First-principles data

r2SCAN+rVV10 run on CsK₂In₃Cl₆ (C2/m, No. 12) finished: field gradient Vzz (Cs) = 11.5 ×10²¹ V/m², field gradient's asymmetry (Cs) = 0.39, quadrupole coupling size (Cs) = 0.954 MHz, highest NQR line (Cs) = 0.201 MHz, field gradient Vzz (K) = -1.13 ×10²¹ V/m², field gradient's asymmetry (K) = 0.24
r²SCAN run on Sc₅Pt₂ (Ibam, No. 72) finished: volume = 20.5 Å³ per atom
r²SCAN run on Ac₃Ni₂GaO₉ (P3̄m1, No. 164) finished: mean spins with what they induce (Ni) = 1 μB
r²SCAN run on Y₂PdPt (P2₁/m, No. 11) finished: reflectance (450 nm) = 46 %, reflectance (550 nm) = 45 %, reflectance (633 nm) = 47 %, reflectance (650 nm) = 48 %